Crystal & System & Method & Remark & Result \\
\hline
(101)-oriented α-cristobalite SiO2 capped with 4.9 OCH3 per nm² of surface & reaction SiMe3(NMe2) → SiMe3* + NMe2* (opening one of the surface's Si-O bonds; SiMe3(NMe2) = (dimethylamino)trimethylsilane), A = 1.63 nm² per cell & ωB97M-V//r2SCAN+rVV10 & r2SCAN+rVV10 missed its lab check on barriers; a lower path may exist; a lower, reacted state exists & activation barrier (from the adsorbed state) 2.92 eV \\
β-Si3N4(0001) with 6.0 NH2 and 6.0 NH per nm² & etch step (*N)2(*NH)HfF + HF(g) + H2O(g) → (*N)2HfF2···*NH2 + H2O(g) (HF adding across the Hf-N back bond (to *NH), with H2O as the proton's relay; Hf in place of the reacting Si atom; the site also has a dative bond to *NH), 1.50 nm² cell & HSE06-D3(BJ)//r2SCAN+rVV10 with a ωB97M-V cluster correction & r2SCAN+rVV10 missed its lab check on barriers & activation barrier (from the adsorbed state) 0.54 eV; transition-state energy (relative to the separated reactants) -0.69 eV; reverse barrier (from the adsorbed products) 1.39 eV; overall barrier (largest rise from any state to a later one, desorption included) 0.54 eV \\
clean silicon (100) surface with p(2×2) ordering of buckled dimers & reaction Ge2H6 → GeH3* + GeH3*, A = 1.18 nm² per cell & rev-vdW-DF2//r2SCAN+rVV10 & r2SCAN+rVV10 missed its lab check on barriers; a lower path may exist & activation barrier (from the adsorbed state) 0.63 eV; transition-state energy (relative to the separated reactants) -0.04 eV \\
dimerized (100) face of Si0.5Ge0.5 (2×1 reconstruction, every dimer atom singly H-terminated) & reaction BuSH → SBu* + H* (by S-H scission, opening one of the surface's Si-Ge bonds; BuSH = butanethiol), A = 1.22 nm² per cell & HSE06-D3(BJ)//r2SCAN+rVV10 & r2SCAN+rVV10 missed its lab check on barriers; a higher saddle may lie on the way; one random arrangement of the alloy; the saddle covers only part of the step & activation barrier (from the adsorbed state) 1.15 eV; transition-state energy (relative to the separated reactants) 0.66 eV \\
AlN(0001), with NH2 on three in four of the top Al atoms and NH3 on the rest, carrying the product of N-H* + Ru(EtCp)2 → N-Ru(EtCp)* + EtCpH & reaction Ru(EtCp)* + H2 → RuH* + EtCpH, A = 1.00 nm² per cell & rev-vdW-DF2//r2SCAN+rVV10 & not checked against measurements; a higher saddle may lie on the way; the polar slab has an unscreened field; the precursor's own reaction is doubtful; the reference surface relaxed to a lower form & activation barrier (from the adsorbed state) 1.38 eV; transition-state energy (relative to the separated reactants) 1.30 eV \\
bare Mo(110) surface & reaction N2H4 → NH2* + NH2* (dissociative adsorption), A = 1.12 nm² per surface cell & RPBE//r2SCAN+rVV10 & r2SCAN+rVV10 missed its lab check on barriers & activation barrier (from the adsorbed state) 0.28 eV; transition-state energy (relative to the separated reactants) -0.64 eV; reverse barrier 2.79 eV \\
amorphous HfO2 with 6.7 OH per nm² & reaction O-H* + ZrCp(NMe2)3 → O-Zr(C5H5)(NMe2)2* + HNMe2 (first ligand exchange), 1.19 nm² cell & ωB97M-V//r2SCAN+rVV10 & r2SCAN+rVV10 missed its lab check on barriers; a barrierless path may exist; one patch of a glass that a learned potential made & activation barrier (from the adsorbed state) 0.24 eV; transition-state energy (relative to the separated reactants) -1.41 eV \\
otherwise H-covered 4H-SiC(000-1) with bilayer steps & reaction C2H2(g) → C2H2* (addition to dangling bonds; one C atom bonds to each site) at two neighbouring atoms of a step's edge (bare Si and bare Si), 2.62 nm² cell & r2SCAN+rVV10 & this method missed its lab check on barriers; a spin crossing wasn't calculated; a structure isn't fully relaxed; its electronic state is in doubt & activation barrier (from an intermediate) 0.16 eV; transition-state energy (relative to the separated reactants) -0.15 eV; reverse barrier 3.89 eV; overall barrier (largest rise from any state to a later one) 0.16 eV \\